First-principles data

Calculations on VMnCl<sub>6</sub> (C2) with r2SCAN+U yield a largest atomic moment of 4.43 μB, a magnetisation of 0.35 T and a lead of parallel spins over the best other order of 1 meV per magnetic atom.
Calculations on VNaTe<sub>2</sub> (P-3m1) with PBE yield a volume of 26.6 Å³ per atom.
With r2SCAN+rVV10, we obtain for BeBaSi<sub>2</sub>Te<sub>6</sub> (P1) an energy above competing phases of 23 meV/atom.
With r2SCAN, we obtain for RbBaGdH6 (P21) a net magnetic moment of 0.00 μB per atom.
With r2SCAN, we obtain for Pd<sub>2</sub>Li<sub>2</sub>O<sub>3</sub> (P-1) a formation energy of -1.17 eV per atom.
Calculations on V<sub>2</sub>ZrLi<sub>2</sub>O<sub>5</sub> (P-1) with r2SCAN yield a density of 4.95 g/cm³ and a cohesive energy of 5.93 eV/atom.
Calculations on Mn3F8 (P-1) with PBE yield a formation energy of -2.40 eV per atom.
With G0W0 from r2SCAN, we obtain for LuOCl (P4/nmm) a least direct gap by G0W0 from r2SCAN of 7.33 eV and an excess of the least direct gap over the band gap by G0W0 from r2SCAN of 0.17 eV.